[rev-vdW-DF2] adsorbed SiH3 on Ru(10-11) (remark: some starts fell apart, so it may be short-lived): shortest bond from adsorbate Si to surface Ru = 2.35 Å, shortest bond from adsorbate H to surface Ru = 1.73 Å, longest Si-H bond length within the adsorbate = 1.76 Å
[r2SCAN-D4/SMD//B3LYP-D4 with no outer waters] reaction [Fe(H2O)6]³⁺ + C3H3N2⁻ ⇌ [Fe(C3H4N2)(OH)(H2O)4]²⁺ + H2O in aqueous solution, ligand, in any protonation state: pyrazole (remark: the same calculation in ωB97M-V/SMD missed its lab check; the method's mean absolute error on like measurements is 8.8 log units): log10 of the binding constant at 25 °C = 31.5
[ωB97M-V without VV10//ωB97X-D3(BJ)] gaseous NMe2, name: dimethylaminyl radical (remark: not checked against measurements): mean static electronic polarizability = 5.52 Å³
[optB88-vdW//rev-vdW-DF2] an adlayer of NH3 on Si-terminated C54-TiSi2(111), 1.36 nm² cell (remark: not checked against measurements): mean adsorption energy per adsorbate (negative if bound) (0.7 per nm²) = -0.69 eV, mean adsorption energy per adsorbate (negative if bound) (2.9 per nm²) = -0.51 eV, mean adsorption energy per adsorbate (negative if bound) (4.4 per nm²) = -0.40 eV
[rev-vdW-DF2//r2SCAN+rVV10] aminated monoclinic HfO2(001), with 3.8 bridging NH2 and 3.8 bridging OH per nm², reaction NH2* + aniline → NHPh* + NH3, 1.06 nm² cell (remark: not checked against measurements; the slab has a lower form): reaction energy (from the separated reactants to the adsorbed products) = -0.07 eV, reaction energy (from the separated reactants to the separated products) = 0.17 eV, desorption energy of the gaseous product = 0.24 eV
[DFT-PBEsol] perovskite BaTiO3 with 4 Sn for Ti in 8 formula units, one quasi-random cell, stress-free (remark: not checked against measurements): energy relative to 0.5 perovskite BaTiO3 + 0.5 perovskite BaSnO3 = -4.1 meV per formula unit
[HSE06 on r2SCAN geometries] amorphous In-Ga-Zn oxide (In:Ga:Zn = 5:1:3), Ga atom (bonded to 5 O at 1.86 to 2.09 Å), defect-free, quenched sample 3 (remark: such values missed their lab check; a learned potential made the glass): quadrupole coupling C_Q of ⁷¹Ga = -25.7 MHz
[hybrid DFT (HSE06)] 4H-SiC, titanium in an interstitial position, spin state with total moment 3 μB for defect charge +1 and 2 μB for defect charge 0 (remark: the spin is unsure; such barriers missed their lab check, and real ones can be far lower): Marcus capture barrier (electron capture at charge +1) = 0.00 eV
[LAK on r2SCAN geometries] Ga-Zn-O in the amorphous phase (Ga:Zn at. ratio 1:2), O atom (neighbours Zn at 1.95 Å (which has 4 O), Zn at 1.96 Å (3 O), Zn at 1.97 Å (4 O), Zn at 2.00 Å (4 O); 3.31 Å from the defect) at an O vacancy (charge +1; the missing O was bonded to 4 Zn; nearest metals Zn at 1.7 Å, Zn at 2.1 Å, Zn at 2.1 Å, Zn at 2.6 Å and Zn at 3.2 Å) (remark: a learned potential made the glass; this form is never the stable one in HSE06): net s spin on the atom (in its PAW sphere) = 0.005 electrons, net p spin on the atom (in its PAW sphere) = 0.037 electrons
[LAK on r2SCAN geometries] amorphous Ga-Zn oxide (Ga:Zn = 1:1), 90 O atoms, defect-free, quenched sample 2 (remark: such values missed their lab check; a learned potential made the glass): mean size of the quadrupole coupling C_Q of ¹⁷O (over all) = 3.99 MHz, mean size of the quadrupole coupling C_Q of ¹⁷O (over the 59 bonded to 3 metals) = 4.63 MHz, mean size of the quadrupole coupling C_Q of ¹⁷O (over the 31 bonded to 4 metals) = 2.76 MHz
[HISS] wurtzite GaN (P63mc), Ca on Ga's site next to a vacancy of N, net spin 1 μB at charge +1 and 0 μB at charge 0 (remark: such barriers missed their lab check, and real ones can be far lower): classical capture barrier from the configuration-coordinate curves (electron capture at charge +1) = 0.73 eV, Marcus capture barrier (electron capture at charge +1) = 0.69 eV, Marcus capture barrier (hole capture at charge 0) = 0.03 eV
[RPBE//rev-vdW-DF2] adlayer of iPr-amd on Co/Si-terminated CoSi(100), 1.56 nm² cell, iPr-amd: N,N'-diisopropylacetamidinate (remark: not checked against measurements; a forced packing, past saturation): mean formation energy per adsorbate (2.6 per nm², against CH4(g), NH3(g) and H2(g)) = 10.59 eV
[r2SCAN+rVV10] monoclinic (P21/c) HfO2 with Mg on 3.12% of the cation sites and compensating vacancies on 1.56% of the O sites, clamped to the polar phase's (001) plane at -2% biaxial strain, in its own lowest orientation, one quasi-random Hf31MgO63 cell (remark: not checked against measurements): shortest edge of the pseudocubic cell = 4.915 Å, middle edge of the pseudocubic cell = 5.118 Å, longest edge of the pseudocubic cell = 5.333 Å
[DFT (r2SCAN)] Ga-Zn-O in the amorphous phase (Ga:Zn at. ratio 1:5), H atom (neighbours Ga at 1.59 Å (which has 3 O), Zn at 1.74 Å (3 O); nearest O at 2.75 and 2.83 Å) at an O vacancy holding one H (charge +1; as H on metal; the missing O was bonded to 2 Ga and 1 Zn; nearest metals Ga at 1.7 Å, Zn at 1.8 Å, Ga at 3.0 Å, Zn at 3.5 Å and Zn at 3.5 Å) (remark: such values missed their lab check, which had only other elements; a learned potential made the glass; includes a lasting rearrangement of the glass): quadrupole coupling C_Q of ²H = 0.093 MHz, field-gradient asymmetry η = 0.16
[r2SCAN-D4//ωB97X-D3(BJ)] gas-phase dissociative electron attachment e⁻ + TiCl3(NHMe) → TiCl2(NHMe) + Cl⁻ (remark: not checked against measurements): thermochemical threshold energy at 0 K = 0.78 eV
[harmonic transition-state theory on rev-vdW-DF2] reaction Ti(CH3CH(CH3)O)3* → Ti(CH3CH(CH3)O)2* + CH3CH(CH3)O* on N/Ti-terminated TiN(100) (remark: this method missed its lab check on barriers): log10 of the forward rate constant in s⁻¹ (200 °C) = -3.3, log10 of the forward rate constant in s⁻¹ (300 °C) = -0.7, log10 of the forward rate constant in s⁻¹ (400 °C) = 1.1, log10 of the backward rate constant in s⁻¹ (300 °C, per site at unit coverages) = 6.8
[DFT (r2SCAN)] InGaZnO4 (P2/m), Al on Zn's site next to interstitial O, Ga and Zn ordered in rows, charge +1, C1 symmetry, local vibrational mode: the highest of 4, mainly a stretch of O-O (remark: its lab check passed, but had no case like this): harmonic wavenumber = 952 cm-1, harmonic wavenumber (¹⁸O in place of ¹⁶O at the defect's O) = 925 cm-1, harmonic wavenumber (¹⁸O in place of ¹⁶O at an O 1.45 Å from the defect's O) = 927 cm-1
[LAK ΔSCF on r2SCAN geometries] In-Ga-O in the amorphous phase (In:Ga at. ratio 1:1), In atom (neighbours O at 2.08, 2.15, 2.19, 2.21, 2.24 and 2.39 Å; nearest metal In at 3.18 Å; 3.15 Å from the defect) at interstitial H (charge +1; as a hydroxyl; nearest metals Ga at 2.3 Å, Ga at 2.3 Å, Ga at 2.5 Å, Ga at 2.9 Å and In at 3.2 Å) (remark: not checked against measurements; a learned potential made the glass; without the cell's charged background, about 0.2 eV higher per unit of positive charge): core-level In 3d binding-energy shift (relative to its element's mean in the defect-free film) = 0.03 eV
[harmonic transition-state theory on r2SCAN+rVV10//rev-vdW-DF2] the reaction BCl3* → BCl2* + Cl* on Mo(321) (remark: the same calculation in rev-vdW-DF2 missed its lab check on barriers; a reactant or product has no intact minimum): log10 of the forward rate constant in s⁻¹ (200 °C) = 12.5, log10 of the forward rate constant in s⁻¹ (300 °C) = 12.6, log10 of the forward rate constant in s⁻¹ (400 °C) = 12.6, log10 of the reaction probability per collision from the gas (300 °C) = 0.0
[DFT (r2SCAN)] In-Ga-O in the amorphous phase (In:Ga at. ratio 3:1), O atom (bonded to 3 In; 1.91 Å from the defect) at an O vacancy holding two H (charge +2; as one H on metal and a hydroxyl; the missing O was bonded to 3 In; nearest metals In at 1.8 Å, In at 2.2 Å, In at 2.3 Å, In at 3.7 Å and In at 3.7 Å) (remark: not checked against measurements; a learned potential made the glass; without the cell's charged background, about 0.2 eV higher per unit of positive charge; with the core hole its sign may differ): initial-state O 1s binding-energy shift (relative to its element's mean in the defect-free film) = -0.14 eV, initial-state O 1s binding-energy shift (relative to the same atom without the defect) = 0.40 eV
[vdW-DF2] atomic H adsorbed on bare Re(0001), coverage 0.95 per nm² (remark: the same calculation in r2SCAN+rVV10 missed its lab check): adsorption energy (negative if bound) = -2.91 eV, adsorption energy (against half a free H2 molecule) = -0.47 eV
[scalar-relativistic CCSD(T)] pair of neutral Sb and Ba atoms in vacuum, lowest-energy state found, zero impact parameter, as a function of c.m. collision energy (remark: not checked against measurements): distance of closest approach (at 1 eV) = 2.385 Å, distance of closest approach (at 3 eV) = 2.228 Å, distance of closest approach (at 10 eV) = 1.964 Å, distance of closest approach (at 30 eV) = 1.663 Å, distance of closest approach (at 100 eV) = 1.319 Å, distance of closest approach (at 300 eV) = 1.024 Å
[PW6B95-D3(BJ)//ωB97X-D3(BJ)] gas-phase abstraction Cu(iPr-amd) + CH3 → Cu(CH3CH(CH3)NC(CH2)NCH(CH3)CH3) + CH4, iPr-amd: N,N'-diisopropylacetamidinate (remark: the same calculation in ωB97M-V missed its lab check on activation energies): activation enthalpy at 298 K (from separated reactants, doublet path) = 31.1 kJ/mol
[ωB97X-D3(BJ)] gaseous RuMeF⁻, quartet, anion of: fluoro(methyl)ruthenium (remark: a structure keeps a stray imaginary mode): Hirshfeld charge on the Ru atom = -0.07 e, Hirshfeld charge on the methyl ligand = -0.45 e, Hirshfeld charge on the F atom = -0.48 e, Hirshfeld spin population on the Ru atom = 2.82, Hirshfeld spin population on the methyl ligand = 0.07, Hirshfeld spin population on the F atom = 0.11